| compound | space group | method | result |
|---|---|---|---|
| ordered Hg₀.₅Zn₀.₅S | Pmn2₁, no. 31 | r2SCAN meta-GGA | calculated band gap 0.89 eV |
| KTi3Bi5 | P6/mmm | r2SCAN+rVV10 | colour CIELAB (L*) 70; colour CIELAB (a*) -8; colour CIELAB (b*) 1; colour CIELAB (C*) 8 |
| C₁₆H₁₅BrN₂OS₂ | P1̄, no. 2 | r2SCAN+rVV10 | electron density of states mass 4.9 m_e; effective density of conduction states at 300 K 2.7e+20 per cm³; distance to the next conduction band 0.18 eV; hole mass 17 m_e; hole density of states mass 8.3 m_e; effective density of valence states at 300 K 6e+20 per cm³ |
| RuO₂F | Pnna, no. 52 | r2SCAN shifted to the HSE06 gap | calculated onset above band gap 0.09 eV; onset of direct absorption at 10 per μm 2.50 eV; direct absorption at 589 nm 0.00 per μm; efficiency of an ideal solar cell 0.5 μm thick by direct absorption 12.5 % |
| Ca₂RhIr₃As₄ | P4̄m2, no. 115 | r2SCAN meta-GGA | formation energy -0.71 eV/atom |
| La₂Pd₄AlSi₃ | P4̄m2, no. 115 | r2SCAN meta-GGA | shear modulus 46.0 GPa; Young's modulus 123 GPa; Poisson ratio 0.34; density 7.27 g/cm³; hydrostatic bulk modulus 124 GPa; universal anisotropy index 0.67 |
| Rb₃Nb₆SBr₁₇ | C2/c, no. 15 | r2SCAN meta-GGA | r2SCAN gap without the coupling 0.55 eV |
| YbCuAl₂ | R3̄m, no. 166 | r2SCAN meta-GGA | plasma frequency 3.62 eV; rms Fermi velocity 3.67 ×10⁵ m/s; resistivity times mean free path 14.9 ×10⁻¹⁶ Ω m²; lowest plasma frequency 3.34 eV; highest plasma frequency 3.75 eV; resistivity times mean free path along best axis 14.3 ×10⁻¹⁶ Ω m² |
| La₂NiPd₃Ga₄ | P4̄m2, no. 115 | r2SCAN meta-GGA | colour CIELAB (L*) 80; colour CIELAB (a*) 2; colour CIELAB (b*) 8; colour CIELAB (C*) 8 |
| triclinic CaGe₂O₅ | - | r2SCAN + spin-orbit coupling | valence spin splitting 0.00 meV; valence spin splitting coefficient α 0.00 eV Å; conduction spin splitting 0.00 meV; conduction spin splitting coefficient α 0.00 eV Å |
| Tl2NpI2Br4 | C2/m | r2SCAN+rVV10 | electron mass (at 2° from the normal to the bc plane) 8.7 m_e; electron mass (at 2° from c) 17 m_e; electron mass (along b) 18 m_e |
| IrI₂Br | C2/m, no. 12 | r2SCAN+rVV10 | energy above hull 7 meV/atom; cohesive energy 3.25 eV/atom; density 7.07 g/cm³; formation energy with spin-orbit coupling -0.236 eV/atom |
| Pd2PtSn | P4/mmm | r2SCAN meta-GGA | states at the Fermi level per eV per atom of its element (Pd 4d) 0.20; states at the Fermi level per eV per atom of its element (Pt 5d) 0.31; states at the Fermi level per eV per atom of its element (Sn 5s) 0.001; states at the Fermi level per eV per atom of its element (Sn 5p) 0.049 |
| ordered Rb₀.₅K₀.₅I | R3̄m, no. 166 | HSE06 hybrid DFT | calculated least direct gap 4.96 eV; calculated band gap with spin-orbit coupling 4.62 eV; calculated least direct gap with spin-orbit coupling 4.62 eV |
| TaCo₂B₂ | Cmc2₁, no. 36 | r2SCAN meta-GGA | volume 9.5 Å³/atom |
| La2YAg5 | I4/mmm | r2SCAN meta-GGA | colour CIELAB (L*) 79; colour CIELAB (a*) 0.00; colour CIELAB (b*) 10; colour CIELAB (C*) 10 |
| BaAlB4O8(OH)·H2O | C2/c | HSE06 hybrid DFT | calculated least direct gap 7.37 eV; calculated band gap with spin-orbit coupling 7.28 eV |
| SrLaSi3 | Cmcm | r2SCAN meta-GGA | field gradient Vzz (Sr) 1.06 ×10²¹ V/m²; field gradient's asymmetry (Sr) 0.97; quadrupole coupling size (Sr) 7.82 MHz; highest NQR line (Sr) 1.20 MHz; field gradient Vzz (La) -0.98 ×10²¹ V/m²; field gradient's asymmetry (La) 0.53 |
| FrAs4O6Cl | P6/mmm | r2SCAN+rVV10 | calculated least direct gap 4.04 eV; calculated band gap with spin-orbit coupling 3.90 eV; calculated least direct gap with spin-orbit coupling 4.03 eV |
| VWRuPt | Pmmm, no. 47 | r2SCAN meta-GGA | elastic constant (C11) 397 GPa; elastic constant (C12) 221 GPa; elastic constant (C13) 267 GPa; elastic constant (C22) 491 GPa; elastic constant (C23) 198 GPa; elastic constant (C33) 419 GPa |
| CsCaMnCl₅ | C2/c, no. 15 | r2SCAN+U+rVV10 | effective density of valence states at 300 K 4.7e+19 per cm³; distance to the next valence band of its spin 0.06 eV; distance to the valence top of the other spin 0.71 eV |
| (NH₄)₄HgBr₆ | P4/mnc, no. 128 | r2SCAN+rVV10 | bulk over shear modulus 1.76; longitudinal sound speed 2.98 km/s; transverse sound speed 1.69 km/s; mean sound speed 1.88 km/s; Debye temperature 237 K; minimum lattice thermal conductivity 0.63 W/(m K) |
| CsGa3(SeO3)2F6 | P63mc | HSE06 hybrid DFT | calculated band gap 6.97 eV |
| La₄Al | I4/m, no. 87 | r2SCAN meta-GGA | plasma frequency 3.64 eV; rms Fermi velocity 3.91 ×10⁵ m/s; resistivity times mean free path 15.4 ×10⁻¹⁶ Ω m²; lowest plasma frequency 3.25 eV; highest plasma frequency 4.31 eV; resistivity times mean free path along best axis 10.9 ×10⁻¹⁶ Ω m² |